Simulation summary

According to r²SCAN, Mg2CdZnSe3S (Amm2) has an ε_s of 8.0.
According to GGA-PBEsol, CaMg2CdO4 (Cmmm) has an ε_s of 31.5.
According to GGA-PBEsol, Cs3Rb3H3Br2Cl (Cm) has an ε_s of 7.4.
According to r²SCAN, Ga4CO4 (I-4) (+1.5% uniaxial deformation along [110]) has an ε_s of 7.8.
At the GGA-PBEsol level, CaO2 (C2/c) (+1% uniaxial strain along [010]) shows an ε_s of 9.7.
According to GGA-PBEsol, K2CaPbO4 (P2/m) (remark: doubtful) has an ε_s of 13.1.
According to r2SCAN+D3(BJ), Cs6OPo2 (P-3m1) has an ε_s of 9.8.
At the r²SCAN level, ZnIn2GeO6 (R3) shows an ε_s of 14.7.
According to GGA-PBEsol, LiCaP (P4/nmm) (remark: doubtful) has an ε_s of 18.5.
According to r²SCAN, Cs2LiGaCl6 (Fm-3m) (pressurized to 1 GPa) has an ε_s of 17.2.
At the GGA-PBEsol level, Cu2CdSiTeS3 (Cm) (remark: doubtful) shows an ε_s of 12.0.
According to r²SCAN, Bi5SbO8S (P1) has an ε_s of 28.5.